Computed values

ZnPS3 on MoO3
functional: r2SCAN+rVV10 with HSE06 band edges
remark: unreliable, as it has next to no gap
band offset CBM(top layer) − CBM(bottom layer): 2.88 eV

vertical tin diselenide/MoSi2N4 heterostructure of monolayers
functional: r2SCAN+rVV10 with HSE06 band edges
band offset CBM(top layer) − CBM(bottom layer): -1.45 eV

vertical ZrSSe/palladium diselenide heterostructure of monolayers
functional: r2SCAN+rVV10 with HSE06 band edges
band offset CBM(top layer) − CBM(bottom layer): -1.14 eV

vertical bismuth telluride/germanium monohydride heterostructure of monolayers
functional: r2SCAN+rVV10 with HSE06 band edges
band offset CBM(top layer) − CBM(bottom layer): -1.84 eV